Calculations on the point defect Mo_Zn in MgSe₂Zn in #115 (alloy with an ordered atomic arrangement) with HSE06 yield a nearest-neighbour distance d_NN of Mo (neighbour: Se), charge +2 of 2.43 angstrom, a magnitude of the Mo displacement from its lattice site for defect charge +2 of 0.01 angstrom, a nearest-neighbour distance d_NN of Mo (neighbour: Se), charge +1 of 2.50 angstrom, a magnitude of the Mo displacement from its lattice site for defect charge +1 of 0.14 angstrom, a nearest-neighbour distance d_NN of Mo (neighbour: Se), charge 0 of 2.58 angstrom and a magnitude of the Mo displacement from its lattice site for defect charge 0 of 0.04 angstrom.